According to HSE06, the (0001) facet of O₆RhSrTe (space group P312, trigonal) (top layer half a layer of Sr, then 3 O, from the bulk band edges) has an EA of 2.7 eV.
At the r2SCAN level, Ga and Ti on each other's sites in Ti2Ga (space group P63/mmc) (charge: 0) shows an antisite pair formation energy (nearby sites) of 1.57 eV.
According to HSE06, the B_{Ga}-Si_{Ga} associate in GaN has a pair binding energy (positive if bound) for B_{Ga} (q = 0) + Si_{Ga} (q = +1) → (B_{Ga}-Si_{Ga}) (q = +1) of -0.07 eV.
According to r2SCAN, the (112) facet of GaLa₂Pd₄Si₃ (space group P-4m2, tetragonal) (top layer PdSi, then La₂Pd₂GaSi) has an average surface stress (f_xx + f_yy)/2 (positive in tension) of 0.9 N/m.
At the r2SCAN level, the (001) facet of Cr₃RbS₅ (space group C2/m, monoclinic) (top layer half a layer of Cr, then S, from the bulk band edges) shows an E_vac − E_VBM of 4.5 eV.
According to r²SCAN+rVV10 with HSE06 band edges, Co_{Ga} in As₃Ga₂In (space group Cc, monoclinic) (Wyckoff 4a (0.5, 0.25, -0.0), at the chemical potential limit that most favors the defect) has a formation energy E_f of the defect with charge 0 for a Fermi level at the top of the valence band of 1.33 eV, a formation energy E_f of the defect with charge -1 for a Fermi level at the top of the valence band of 1.55 eV and a formation energy E_f of the defect with charge -2 for a Fermi level at the top of the valence band of 2.96 eV.
At the r2SCAN level, the (110) facet of AlCrS₄Zn (space group Imma, orthorhombic) (top layer half a layer of Zn, then 2 S, from the bulk band edges) shows an E_vac − E_VBM of 6.4 eV.
At the r2SCAN level, the (110) facet of Al₂Mg₉Sr (space group I4₁/amd, tetragonal) (top layer half a layer of SrMg, then 2 Mg) shows a work function φ of 3.4 eV.